Relaxed structures from a DFT study of the ligand transfer F* + Si(CH3)4 → CH3* + SiF(CH3)3, which hands CH3 to a top Zr atom (originally bonded to 6 F) on amorphous ZrF4

They can include metastable forms and reference structures, such as a clean host or a free molecule. Learned potentials proposed many of the starting structures, and made any amorphous part.

A slab (84 F and 21 Zr atoms), relaxed in r2SCAN+rVV10 with the first 29 atoms held:
105
Lattice="11.8 0 0 0 11.8 0 0 0 30" pbc="T T F"
F 5.17 3.667 6
F 0.532 4.225 6.299
F 5.885 0.834 6.603
F 3.021 1.759 6.646
F 0.841 9.251 6.901
F 9.832 0.775 7.142
Zr 4.769 2.257 7.186
F 8.232 7.753 7.41
F 10.081 3.403 7.685
F 5.358 6.38 7.696
F 0.776 6.566 7.722
Zr 11.765 4.638 8.037
F 10.121 5.927 7.964
F 6.467 2.883 8.49
F 3.026 7.664 8.563
Zr 1.106 8.451 8.568
F 0.235 2.608 8.72
F 3.941 3.478 8.74
F 10.767 8.273 8.673
F 2.725 10.107 8.707
Zr 10.246 1.605 8.767
F 4.37 0.72 8.857
F 1.751 4.505 8.991
F 11.655 0.06 9.06
Zr 8.93 7.241 9.077
F 4.989 9.115 9.229
Zr 4.928 7.051 9.395
F 8.822 0.213 9.552
F 8.221 5.291 9.582
F 6.933 7.457 9.733
F 8.897 2.819 9.781
F 8.556 9.286 9.775
Zr 4.127 10.893 9.966
F 11.124 4.883 10.106
F 5.766 5.2 10.097
F 3.421 5.912 10.124
F 0.644 9.707 10.079
F 6.309 10.947 10.055
F 0.779 7.113 10.242
Zr 7.021 3.526 10.33
Zr 3.121 3.914 10.602
F 2.255 11.65 10.562
F 2.151 2.296 10.705
F 10.878 1.413 10.859
F 5.013 3.031 10.913
F 9.986 7.079 10.892
F 7.04 1.68 11.024
Zr 8.116 10.826 11.077
Zr 0.299 11.56 11.116
F 10.278 10.604 11.164
F 3.545 9.508 11.374
F 1.427 4.781 11.466
F 4.969 7.465 11.496
F 4.486 0.238 11.632
Zr 11.641 6.087 11.777
F 7.725 4.132 12.108
F 2.426 7.266 12.258
F 8.287 9.233 12.343
F 8.88 0.397 12.365
F 3.877 4.654 12.398
F 0.759 10.159 12.506
F 6.587 11.035 12.516
F 10.061 5.123 12.632
F 0.825 0.944 12.662
F 11.628 7.841 12.817
F 8.032 6.697 13.048
Zr 3.886 8.211 13.123
F 2.266 3.121 13.533
F 0.559 5.504 13.591
F 4.374 10.183 13.63
Zr 5.237 0.352 13.712
F 4.999 2.431 13.688
F 5.979 8.314 13.652
F 3.199 0.656 13.921
F 9.087 2.743 13.9
F 6.173 4.767 13.922
F 10.56 10.896 13.939
Zr 8.279 4.801 14.108
F 7.135 1.11 14.161
F 4.134 6.528 14.181
F 2.24 8.805 14.286
Zr 7.921 8.398 14.374
Zr 9.197 0.684 14.476
Zr 4.074 4.195 14.498
Zr 0.168 9.379 14.466
F 8.205 10.565 14.548
F 9.953 8.481 14.551
F 11.14 1.382 14.677
F 1.189 11.185 14.743
Zr 1.5 1.534 14.764
F 10.221 5.103 15.174
F 8.127 6.541 15.344
F 2.389 5.197 15.388
F 0.398 7.381 15.386
F 0.552 3.36 15.474
F 5.252 11.722 15.529
F 3.247 2.649 15.601
F 7.832 3.963 15.728
Zr 0.367 5.361 15.692
F 7.1 8.773 16.02
F 4.894 4.603 16.127
F 8.967 0.773 16.321
F 11.557 9.729 16.262
F 1.459 1.124 16.59
F 0.277 5.492 17.56

A slab (4 C, 84 F, 12 H, 1 Si and 21 Zr atoms), relaxed in r2SCAN+rVV10 with the first 29 atoms held:
122
Lattice="11.8 0 0 0 11.8 0 0 0 30" pbc="T T F"
F 5.17 3.667 6
F 0.532 4.225 6.299
F 5.885 0.834 6.603
F 3.021 1.759 6.646
F 0.841 9.251 6.901
F 9.832 0.775 7.142
Zr 4.769 2.257 7.186
F 8.232 7.753 7.41
F 10.081 3.403 7.685
F 5.358 6.38 7.696
F 0.776 6.566 7.722
Zr 11.765 4.638 8.037
F 10.121 5.927 7.964
F 6.467 2.883 8.49
F 3.026 7.664 8.563
Zr 1.106 8.451 8.568
F 0.235 2.608 8.72
F 3.941 3.478 8.74
F 10.767 8.273 8.673
F 2.725 10.107 8.707
Zr 10.246 1.605 8.767
F 4.37 0.72 8.857
F 1.751 4.505 8.991
F 11.655 0.06 9.06
Zr 8.93 7.241 9.077
F 4.989 9.115 9.229
Zr 4.928 7.051 9.395
F 8.822 0.213 9.552
F 8.221 5.291 9.582
F 6.933 7.456 9.731
F 8.896 2.818 9.779
F 8.556 9.286 9.775
Zr 4.127 10.891 9.97
F 11.129 4.883 10.102
F 5.768 5.2 10.101
F 3.425 5.911 10.129
F 0.644 9.709 10.077
F 6.31 10.948 10.053
F 0.782 7.114 10.244
Zr 7.02 3.524 10.33
Zr 3.119 3.909 10.594
F 2.256 11.649 10.565
F 2.143 2.293 10.707
F 10.877 1.416 10.858
F 5.015 3.019 10.897
F 9.989 7.079 10.89
F 7.046 1.678 11.027
Zr 8.116 10.827 11.075
Zr 0.299 11.565 11.114
F 10.278 10.606 11.162
F 3.557 9.519 11.393
F 1.431 4.783 11.467
F 4.978 7.485 11.505
F 4.488 0.248 11.631
Zr 11.642 6.085 11.777
F 7.728 4.132 12.106
F 2.449 7.274 12.253
F 8.285 9.23 12.342
F 8.885 0.399 12.362
F 3.886 4.622 12.381
F 0.746 10.167 12.503
F 6.589 11.038 12.511
F 10.071 5.102 12.614
F 0.821 0.949 12.663
F 11.631 7.84 12.818
F 8.072 6.697 13.046
Zr 3.896 8.208 13.15
F 2.263 3.127 13.536
F 0.561 5.51 13.593
F 4.402 10.187 13.636
Zr 5.238 0.355 13.708
F 4.994 2.432 13.682
F 5.987 8.282 13.703
F 3.199 0.655 13.923
F 9.094 2.744 13.896
F 6.181 4.757 13.921
F 10.558 10.896 13.944
F 7.135 1.12 14.148
Zr 8.282 4.798 14.104
F 4.127 6.452 14.119
F 2.213 8.82 14.235
Zr 7.938 8.398 14.373
Zr 9.195 0.688 14.471
Zr 4.067 4.194 14.487
Zr 0.167 9.383 14.462
F 8.203 10.574 14.525
F 9.965 8.473 14.558
F 11.139 1.38 14.684
F 1.188 11.191 14.744
Zr 1.497 1.537 14.765
F 10.216 5.131 15.148
F 8.085 6.535 15.343
F 2.386 5.195 15.41
F 0.421 7.386 15.4
F 0.544 3.366 15.468
F 5.26 11.755 15.536
F 3.243 2.651 15.603
F 7.845 3.96 15.729
Zr 0.363 5.367 15.697
H 4.322 7.832 15.934
F 4.892 4.606 16.121
F 7.225 8.811 16.061
F 8.954 0.768 16.317
F 11.576 9.726 16.267
H 4.869 9.426 16.517
F 1.451 1.132 16.592
H 3.156 8.987 16.639
C 4.178 8.603 16.7
F 0.129 5.458 17.555
H 6.255 6.231 17.618
H 3.223 5.711 17.903
H 6.961 7.679 18.344
C 6.146 6.958 18.426
Si 4.479 7.795 18.38
H 2.135 6.962 18.541
C 3.13 6.52 18.633
H 6.269 6.42 19.369
H 5.12 9.898 19.525
H 3.192 6.065 19.624
C 4.382 9.112 19.702
H 3.397 9.581 19.738
H 4.582 8.687 20.689

A slab (4 C, 84 F, 12 H, 1 Si and 21 Zr atoms), relaxed in r2SCAN+rVV10 with the first 29 atoms held:
122
Lattice="11.8 0 0 0 11.8 0 0 0 30" pbc="T T F"
F 5.17 3.667 6
F 0.532 4.225 6.299
F 5.885 0.834 6.603
F 3.021 1.759 6.646
F 0.841 9.251 6.901
F 9.832 0.775 7.142
Zr 4.769 2.257 7.186
F 8.232 7.753 7.41
F 10.081 3.403 7.685
F 5.358 6.38 7.696
F 0.776 6.566 7.722
Zr 11.765 4.638 8.037
F 10.121 5.927 7.964
F 6.467 2.883 8.49
F 3.026 7.664 8.563
Zr 1.106 8.451 8.568
F 0.235 2.608 8.72
F 3.941 3.478 8.74
F 10.767 8.273 8.673
F 2.725 10.107 8.707
Zr 10.246 1.605 8.767
F 4.37 0.72 8.857
F 1.751 4.505 8.991
F 11.655 0.06 9.06
Zr 8.93 7.241 9.077
F 4.989 9.115 9.229
Zr 4.928 7.051 9.395
F 8.822 0.213 9.552
F 8.221 5.291 9.582
F 6.933 7.456 9.731
F 8.897 2.819 9.779
F 8.556 9.286 9.775
Zr 4.127 10.891 9.97
F 11.128 4.882 10.103
F 5.767 5.2 10.101
F 3.426 5.912 10.13
F 0.644 9.708 10.078
F 6.309 10.948 10.053
F 0.781 7.113 10.244
Zr 7.02 3.525 10.33
Zr 3.119 3.909 10.595
F 2.256 11.649 10.565
F 2.144 2.293 10.707
F 10.877 1.416 10.858
F 5.015 3.019 10.897
F 9.989 7.078 10.891
F 7.046 1.679 11.028
Zr 8.116 10.827 11.076
Zr 0.299 11.565 11.114
F 10.277 10.606 11.162
F 3.556 9.519 11.392
F 1.43 4.782 11.468
F 4.98 7.486 11.505
F 4.487 0.248 11.632
Zr 11.641 6.084 11.776
F 7.725 4.134 12.106
F 2.447 7.274 12.253
F 8.284 9.231 12.342
F 8.885 0.399 12.363
F 3.885 4.62 12.382
F 0.743 10.167 12.505
F 6.588 11.038 12.511
F 10.07 5.102 12.614
F 0.822 0.948 12.663
F 11.628 7.839 12.818
F 8.071 6.698 13.048
Zr 3.894 8.208 13.15
F 2.262 3.124 13.538
F 0.559 5.508 13.593
F 4.4 10.186 13.633
Zr 5.237 0.354 13.709
F 4.993 2.43 13.684
F 5.984 8.282 13.71
F 3.198 0.654 13.926
F 9.091 2.744 13.896
F 6.179 4.754 13.924
F 10.555 10.895 13.947
Zr 8.281 4.798 14.105
F 4.126 6.45 14.114
F 7.134 1.12 14.15
F 2.212 8.821 14.236
Zr 7.937 8.399 14.374
Zr 9.193 0.688 14.471
Zr 4.067 4.192 14.488
Zr 0.165 9.381 14.462
F 8.2 10.574 14.525
F 9.964 8.471 14.559
F 11.137 1.381 14.681
F 1.186 11.191 14.745
Zr 1.496 1.536 14.766
F 10.215 5.134 15.148
F 8.079 6.533 15.344
F 2.385 5.196 15.408
F 0.42 7.386 15.398
F 0.542 3.366 15.466
F 5.261 11.748 15.535
F 3.242 2.65 15.604
F 7.846 3.959 15.731
Zr 0.362 5.366 15.696
H 4.302 7.804 15.954
F 4.888 4.61 16.123
F 7.232 8.811 16.066
F 8.955 0.768 16.318
F 11.575 9.725 16.267
H 4.868 9.397 16.52
F 1.448 1.132 16.594
C 4.171 8.582 16.714
H 3.153 8.973 16.658
F 0.128 5.458 17.554
H 6.282 6.259 17.623
H 3.25 5.679 17.919
C 6.157 6.969 18.443
H 6.961 7.705 18.376
Si 4.477 7.781 18.397
C 3.147 6.487 18.648
H 2.145 6.915 18.557
H 6.284 6.417 19.377
H 3.214 6.033 19.64
H 5.084 9.892 19.55
C 4.354 9.097 19.717
H 3.363 9.556 19.741
H 4.547 8.673 20.705

A slab (4 C, 84 F, 12 H, 1 Si and 21 Zr atoms), relaxed in r2SCAN+rVV10 with the first 29 atoms held:
122
Lattice="11.8 0 0 0 11.8 0 0 0 30" pbc="T T F"
F 5.17 3.667 6
F 0.532 4.225 6.299
F 5.885 0.834 6.603
F 3.021 1.759 6.646
F 0.841 9.251 6.901
F 9.832 0.775 7.142
Zr 4.769 2.257 7.186
F 8.232 7.753 7.41
F 10.081 3.403 7.685
F 5.358 6.38 7.696
F 0.776 6.566 7.722
Zr 11.765 4.638 8.037
F 10.121 5.927 7.964
F 6.467 2.883 8.49
F 3.026 7.664 8.563
Zr 1.106 8.451 8.568
F 0.235 2.608 8.72
F 3.941 3.478 8.74
F 10.767 8.273 8.673
F 2.725 10.107 8.707
Zr 10.246 1.605 8.767
F 4.37 0.72 8.857
F 1.751 4.505 8.991
F 11.655 0.06 9.06
Zr 8.93 7.241 9.077
F 4.989 9.115 9.229
Zr 4.928 7.051 9.395
F 8.822 0.213 9.552
F 8.221 5.291 9.582
F 6.933 7.457 9.732
F 8.896 2.819 9.781
F 8.557 9.286 9.774
Zr 4.128 10.893 9.965
F 11.126 4.883 10.105
F 5.767 5.2 10.097
F 3.422 5.911 10.126
F 0.644 9.707 10.078
F 6.31 10.946 10.055
F 0.779 7.113 10.243
Zr 7.02 3.527 10.33
Zr 3.118 3.914 10.601
F 2.256 11.651 10.563
F 2.148 2.296 10.705
F 10.878 1.413 10.859
F 5.01 3.034 10.914
F 9.986 7.081 10.891
F 7.038 1.68 11.024
Zr 8.118 10.826 11.078
Zr 0.3 11.56 11.116
F 10.279 10.604 11.165
F 3.54 9.505 11.367
F 1.427 4.783 11.469
F 4.971 7.467 11.495
F 4.487 0.24 11.63
Zr 11.639 6.087 11.779
F 7.725 4.125 12.11
F 2.426 7.267 12.262
F 8.288 9.232 12.342
F 8.882 0.395 12.368
F 3.87 4.654 12.4
F 0.758 10.16 12.507
F 6.59 11.039 12.515
F 10.054 5.119 12.618
F 0.822 0.943 12.663
F 11.628 7.842 12.814
F 8.031 6.694 13.049
Zr 3.889 8.215 13.121
F 2.248 3.12 13.534
F 0.539 5.495 13.596
F 4.374 10.189 13.615
Zr 5.24 0.358 13.707
F 5.003 2.435 13.682
F 5.982 8.319 13.655
F 3.202 0.659 13.921
F 9.095 2.737 13.901
F 6.171 4.768 13.915
F 10.562 10.899 13.947
Zr 8.285 4.796 14.107
F 7.137 1.111 14.164
F 4.138 6.533 14.178
F 2.247 8.815 14.286
Zr 7.924 8.395 14.375
Zr 9.199 0.681 14.481
Zr 4.082 4.208 14.495
Zr 0.173 9.375 14.468
F 8.205 10.561 14.549
F 9.957 8.481 14.554
F 11.148 1.384 14.693
F 1.189 11.188 14.743
Zr 1.502 1.536 14.762
F 10.226 5.082 15.155
F 8.136 6.533 15.344
F 2.388 5.207 15.38
F 0.415 7.38 15.37
F 0.565 3.354 15.516
F 5.258 11.698 15.517
F 3.268 2.659 15.586
F 7.822 3.952 15.721
Zr 0.368 5.358 15.703
F 7.109 8.765 16.024
F 4.9 4.655 16.118
F 8.963 0.763 16.326
F 11.57 9.723 16.266
F 1.517 1.113 16.59
H 4.747 1.566 17.418
F 0.092 5.592 17.54
H 5.738 2.974 17.821
H 2.115 3.322 17.83
H 3.203 4.697 18.129
C 5.19 2.128 18.243
C 2.673 3.864 18.598
H 5.913 1.471 18.734
H 2.413 0.697 19.236
H 1.953 4.275 19.309
Si 3.872 2.691 19.446
C 2.913 1.207 20.063
H 5.237 4.454 20.548
H 3.568 0.484 20.555
H 2.146 1.501 20.784
C 4.678 3.578 20.885
H 5.378 2.923 21.409
H 3.937 3.918 21.612

A slab (1 C, 83 F, 3 H and 21 Zr atoms), relaxed in r2SCAN+rVV10 with the first 29 atoms held:
108
Lattice="11.8 0 0 0 11.8 0 0 0 30" pbc="T T F"
F 5.17 3.667 6
F 0.532 4.225 6.299
F 5.885 0.834 6.603
F 3.021 1.759 6.646
F 0.841 9.251 6.901
F 9.832 0.775 7.142
Zr 4.769 2.257 7.186
F 8.232 7.753 7.41
F 10.081 3.403 7.685
F 5.358 6.38 7.696
F 0.776 6.566 7.722
Zr 11.765 4.638 8.037
F 10.121 5.927 7.964
F 6.467 2.883 8.49
F 3.026 7.664 8.563
Zr 1.106 8.451 8.568
F 0.235 2.608 8.72
F 3.941 3.478 8.74
F 10.767 8.273 8.673
F 2.725 10.107 8.707
Zr 10.246 1.605 8.767
F 4.37 0.72 8.857
F 1.751 4.505 8.991
F 11.655 0.06 9.06
Zr 8.93 7.241 9.077
F 4.989 9.115 9.229
Zr 4.928 7.051 9.395
F 8.822 0.213 9.552
F 8.221 5.291 9.582
F 6.933 7.459 9.732
F 8.896 2.818 9.781
F 8.557 9.288 9.771
Zr 4.127 10.893 9.966
F 11.121 4.884 10.106
F 5.769 5.203 10.098
F 3.424 5.912 10.131
F 0.644 9.705 10.081
F 6.309 10.949 10.053
F 0.781 7.111 10.236
Zr 7.021 3.527 10.329
Zr 3.116 3.913 10.599
F 2.255 11.648 10.564
F 2.154 2.29 10.716
F 10.878 1.412 10.86
F 5.014 3.038 10.912
F 9.976 7.078 10.893
F 7.039 1.681 11.025
Zr 8.115 10.824 11.075
Zr 0.3 11.56 11.121
F 10.278 10.603 11.167
F 3.552 9.511 11.376
F 1.422 4.771 11.459
F 4.973 7.465 11.497
F 4.486 0.24 11.633
Zr 11.643 6.096 11.776
F 7.734 4.126 12.108
F 2.427 7.279 12.242
F 8.281 9.227 12.336
F 8.878 0.394 12.367
F 3.853 4.629 12.411
F 0.766 10.163 12.513
F 6.585 11.033 12.515
F 0.814 0.938 12.673
F 10.063 5.133 12.655
F 11.613 7.87 12.786
F 8.006 6.687 13.046
Zr 3.885 8.208 13.122
F 2.221 3.114 13.581
F 0.589 5.568 13.567
F 4.374 10.182 13.635
Zr 5.235 0.348 13.712
F 4.994 2.423 13.679
F 5.975 8.314 13.661
F 3.194 0.651 13.922
F 9.094 2.727 13.897
F 6.173 4.751 13.925
F 10.56 10.898 13.945
Zr 8.287 4.789 14.105
F 7.135 1.101 14.167
F 4.129 6.521 14.174
F 2.244 8.798 14.291
Zr 7.921 8.387 14.366
Zr 9.2 0.673 14.476
Zr 4.076 4.185 14.508
F 9.947 8.479 14.537
Zr 0.168 9.356 14.464
F 8.2 10.553 14.547
F 11.148 1.384 14.707
Zr 1.502 1.513 14.793
F 1.186 11.173 14.757
F 10.234 5.039 15.189
F 8.168 6.526 15.339
F 2.391 5.178 15.393
F 0.382 7.375 15.352
F 5.245 11.73 15.533
F 3.28 2.634 15.613
F 0.577 3.326 15.607
F 7.829 3.947 15.723
Zr 0.37 5.331 15.709
F 7.115 8.744 16.025
F 4.897 4.621 16.134
F 8.967 0.759 16.323
F 11.544 9.712 16.26
F 1.518 1.081 16.616
C 0.312 5.777 17.84
H 11.177 6.281 18.112
H 1.137 6.42 18.163
H 0.368 4.839 18.408
